Simulation summary

tetragonal NiCaBN [P4/nmm] | r2SCAN | total magnetic moment per atom 0.00 μB/atom
orthorhombic Ti<sub>2</sub>PbCaO<sub>6</sub> [Pmc2<sub>1</sub>] | HSE06 | total magnetic moment per atom 0.00 μB/atom
tetragonal GaY<sub>5</sub>S<sub>4</sub> [I4/m] | phonons alone in r²SCAN, at 300 K | mean free path of conduction electrons at room temperature with the r2SCAN meta-GGA 8.7 nm
tetragonal Bi<sub>2</sub>SrLi<sub>2</sub> [P4/nmm], start: r²SCAN | G0W0@r²SCAN | G_0W_0(r²SCAN) QP spectral weight Z at the Fermi energy 0.75 | G0W0/r2SCAN relative band narrowing at E<sub>F</sub> -9 % | G0W0 occupied bandwidth (r2SCAN starting point) 4.68 eV